DFT results

compound, space group, theory, result, measured
spinel HgCr2O4, -, r²SCAN+U, net spin moment 0.86 Bohr magnetons per atom, -
MnO, I-4m2, r²SCAN+rVV10, enthalpy of formation -1.94 eV per atom, "MnO (cubic, Fm-3m): formation enthalpy -385.1 kJ/mol (298 K)"
monoclinic ZnCrF5, C2/c, "r²SCAN+DMFT at 600 K, paramagnetic", "largest equal-time local moment along one axis in DMFT 3.01 Bohr magnetons; largest long-time local moment (z component, paramagnetic DMFT) 2.93 Bohr magnetons; DMFT band gap in the paramagnetic phase 3.89 eV", -
Cu4ZrSe4, I-42m, DFT-HSE06, calculated minimum direct band gap 2.54 eV; calculated Eg (with SOC) 2.49 eV, -
tetragonal Sc4GeSe3, I4/mmm, r²SCAN+rVV10, mass density 5.00 g/cm3; decomposition energy ΔEd (compound minus competing phases) -3 meV atom⁻¹; crystal binding energy relative to isolated atoms 5.32 eV per atom; D(EF) 0.40 per eV per atom, -
Mn3Al2Ge3O12 garnet, -, r²SCAN+U, mass density 4.96 g/cm3; decomposition energy ΔEd (compound minus competing phases) -13 meV atom⁻¹, "density 4.95 g/cm³ (garnet, experimental density)"
scheelite ZrGeO4, -, DFT-HSE06, calculated minimum direct band gap 5.93 eV; calculated Eg (with SOC) 5.77 eV, -
tetragonal Ru4Pt3, I4/mmm, DFT-r2SCAN, enthalpy of formation -0.03 eV per atom, -